DFT results

compound & symmetry & case & functional & remark & surface formation energy [J m⁻²] \\
\hline
Be$_{2}$GeSe$_{4}$ & I$\bar{4}$, #82 & (112) slab & r2SCAN+rVV10 & - & 0.62 \\
Co$_{4}$PtGa$_{5}$ & R$\bar{3}$m, #166 & (10$\bar{1}$7) slab & r²SCAN & - & 1.49 \\
ScTaB$_{4}$ & Pbam, #55 & (110) slab & r²SCAN & - & 2.74 \\
ThSn$_{2}$N & Cmcm, #63 & (010) slab & r2SCAN+rVV10 & - & 0.61 \\
RhSbTe & P2$_{1}$3, #198 & (210) slab & r²SCAN & - & 1.10 \\
ordered ScGa$_{0.5}$Al$_{0.5}$ & Fm$\bar{3}$m, #225 & (100) slab & r2SCAN+rVV10 & - & 1.73 \\
TiTaRe$_{2}$ & R$\bar{3}$m, #166 & (10$\bar{1}$0) slab & r²SCAN & - & 3.48 \\
Na4InGa3Bi2Sb14 & Pm & (10-2) surface & r2SCAN+rVV10 & may be polar & 0.56 \\
monoclinic WO3 & P21/c & (010) surface & r2SCAN+U & - & 1.12 \\
TiNb2 & Fmmm & (010) surface & r2SCAN+rVV10 & - & 2.37 \\
ordered Zr$_{0.5}$Ti$_{0.5}$O$_{2}$ & I4$_{1}$/a, #88 & (112) slab & r2SCAN+rVV10 & - & 1.51 \\
Se$_{5}$S & C2/c, #15 & (10$\bar{1}$) slab & r2SCAN+rVV10 & - & 0.21 \\
CsTaW2N6 & I41/amd & (110) surface & r²SCAN & - & 0.96 \\
TiMoC2 & I41/amd & (001) surface & r²SCAN & - & 1.32 \\
NbNOF$_{6}$ & P$\bar{1}$, #2 & (011) slab & r2SCAN+rVV10 & - & 0.25 \\
InAl4As5 & P21 & (102) surface & r2SCAN+rVV10 & - & 0.82 \\